Simulation summary

BLYP gives SeV [P6$_3$/mmc] (remark: not the ground state) a lowest optical phonon frequency at Γ (imaginary shown as negative) of 121.9 cm^-1.

PET-OMat-S+D3(BJ) (machine-learned potential) predicts that CuGaSeTe [I2$_1$2$_1$2$_1$] has a lowest optical phonon frequency at Γ (imaginary shown as negative) of 47.00 cm^-1.

MACE-MPA-0 (machine-learned potential) gives BaSrPb2O6 [Imm2] a lowest optical phonon frequency at Γ (imaginary shown as negative) of -49.95 cm^-1.

r²SCAN predicts that BaGeN$_2$ [P4/nmm] has a lowest optical phonon frequency at Γ (imaginary shown as negative) of 73.94 cm^-1.